Calculated properties

HfTiFe₈Zn₂ intermetallic (P4̄m2, no. 115), periodic 1/1 multilayer | v2-sregTM (remark: doubtful: differences from other cells or methods may come from unequal k-meshes, smearings or other settings) | maximum local spin moment: 1.689 Bohr magnetons
PtSi2 (Fm-3m) | GGA-PBEsol | electronic density of states near the Fermi level (within about 0.4 eV): 0.302 states/eV per atom
Co2PtPdCuSi (Pmm2), 1 + 1 superlattice | PBEsol+SOC | net spin moment: 0.45 μ_B/atom
AlBa₂GaH₂Sn₂ (P3m1, no. 156), periodic 1/1 multilayer | PET-MAD-S 1.6 (machine-learned potential) | formation energy: -0.62 eV per atom
Mg₂Pd₃Au₃ intermetallic (P2₁/m, no. 11), periodic 2/2 multilayer | r²SCAN | crystal density: 12.20 g/cc | average nearest-neighbor distance ⟨d_NN⟩: 2.773 Å | a-axis lattice constant: 4.934 Å | unit-cell parameter b: 5.690 Å | unit-cell parameter c: 9.296 Å | lattice angle β of the conventional cell: 90.07 deg
Cr3Au (Pm-3n) | GGA-PBEsol | average volume per atom: 12.6 Å^3/atom
Rh3Mg2In (P4/mmm) | GGA-PBEsol | formation energy: -0.44 eV per atom
LaGaTe₂ (lanthanum gallium telluride) (Pmn2₁, no. 31) | TPSS (remark: doubtful) | refractive index at 589 nm: 5.135
CHfNbS (P6̄m2, no. 187) | PET-OMAD-S (machine-learned potential) | bulk modulus B: 181 GPa
Ca₆GeO₂Si (P4/mmm, no. 123), periodic 2/2 multilayer | SevenNet-0+D3(BJ) (machine-learned potential) | average volume per atom: 20.3 Å^3/atom
Li2AgAuP4 (P1), 2 + 2 superlattice | MACE-MPA-0 (machine-learned potential) | average volume per atom: 18.0 Å^3/atom
Nb2CoIrNi8 (P-4m2), 1 + 1 superlattice | r²SCAN | crystal density: 10.53 g/cc | average nearest-neighbor distance ⟨d_NN⟩: 2.445 Å | a-axis lattice constant: 4.659 Å | unit-cell parameter c: 6.586 Å | average bond length from Ir to its 16 closest atoms: 2.765 Å | average bond length from Co to its 16 closest atoms: 2.757 Å
Hg₄SSe₄TeZn₂ (Cm, no. 8), periodic 2/2 multilayer | GGA-PBEsol | average volume per atom: 26.9 Å^3/atom
LaKF4 (P4/mmm) | SevenNet-l3i5 (machine-learned potential) | formation energy: -3.79 eV per atom
Gd₂MoO₂ (gadolinium molybdenum oxide) (I4/mmm, no. 139) | SevenNet-0 (machine-learned potential) | average volume per atom: 20.4 Å^3/atom
RuInSn (P4/mbm), 1 + 1 superlattice | SCAN | electronic density of states near the Fermi level (within about 0.4 eV): 0.514 states/eV per atom